Formula & Space group & System & Functional & Remark & Change in relaxed work of separation per Mn atom (bulk-to-surface segregation energy, negative if embrittling) [eV] & Change in relaxed work of separation ΔW_sep/W_sep,0 relative to the pure crystal [%] & Relaxed W_sep (total for the two surfaces) [J/m2] \\
\hline
cubic CoSi2 & Fm-3m & cleavage fracture on a (111) plane decorated with Mn_Co substitutional defects, fluorite-type structure, 2.05 Mn per nm² (1 per 4 primitive surface cells), charge-neutral cell, cleaved between atomic planes 1.53 Å apart, Si-terminated on both sides & PBEsol on rescaled r²SCAN geometries & not checked against measurements & -0.05 & -0.5 & 3.41 \\